First-principles data

formula; space group; case; method; remark; result; experiment
PtCuAl; P3̄m1; -; EAM (force field); -; "C11 168.8 GPa; C12 105.2 GPa; C13 79.56 GPa; C33 196.3 GPa; C44 6.95 GPa"; -
KRb₃Br₃ClF₄; Amm2; -; HSE; doubtful: it includes the strain energy of another functional's geometry; energy relative to the composition-weighted average of KRb₃Cl₄F₄ and KRb₃Br₄F₄ in their Amm2 forms -1.874 meV/atom; -
KGaSn; P6₃/mmc; -; HSE; -; electron effective mass 0.03 mₑ; -
Nb₆PtGa; Pm3̄; -; PET-OMat-S (machine-learned potential); -; volume 17.6 A^3/atom; -
Ta₄WRu₃; I4/mmm; -; r²SCAN; -; "phonon resistivity ρph perpendicular to c at room temperature 52.23 μΩ cm; phonon contribution to the c-axis resistivity at room temperature 100.6 μΩ cm; λe-ph 0.998; electron mean free path at room temperature 2.796 nm"; -
Pb₄SSe₂Te; P2/m; +1.6% isotropic strain within the (001) plane; GGA-PBEsol; without LO-TO splitting; top zone-centre optical mode 161 cm⁻¹; -
TiNb₂Ru₃; P4/mmm; -; PET-OMat-S (machine-learned potential); -; lowest optical phonon frequency at Γ (imaginary shown as negative) 37.14 cm⁻¹; -
Hf3Sn2SSe9; P3m1; -; rVV10; -; electron effective mass 0.44 mₑ; -
AgGe₂SiP₄; Fmm2; -; SevenNet-0 (machine-learned potential); doubtful: it relaxed to a cell whose proportions differ from the given one's by over 8%; bulk elastic modulus 56 GPa; -
YHf2NbO8; I-4; -; r²SCAN; -; electron effective mass 2.20 mₑ; -
ZrTa2AlC2; P63mc; -; SCAN; doubtful: it includes the strain energy of another functional's geometry; formation enthalpy -0.69 eV/atom; -
Ir₃Mg; Cmmm; -; rVV10; without LO-TO splitting; top zone-centre optical mode 307 cm⁻¹; -
Si₂CN₄; Aea2; +1% biaxial strain in (001), no Poisson relaxation; r²SCAN+D4; -; "lowest optical phonon frequency at Γ (imaginary shown as negative) 115.4 cm⁻¹; orientationally averaged electronic relative permittivity εr,∞ 3.352; isotropically averaged refractive index n(λ → ∞) 1.831"; -
MoAu5; Cmmm; -; EAM (force field); not the ground state; volume 17.1 A^3/atom; -
Zr₃Mg; Pmmm; -; GGA-PBEsol; without LO-TO splitting; top zone-centre optical mode 258 cm⁻¹; -
shcherbinaite (V₂O₅); -; uniaxial strain ∥ [010]: +1.5%; LDA; -; calculated band gap 1.76 eV; unstrained V2O5 (Pmmn): band gap 2.17 eV